DFT results

orthorhombic LuPdSn [Pnma] was studied in r2SCAN, where its magnetic moment equals 0.0 μB/atom.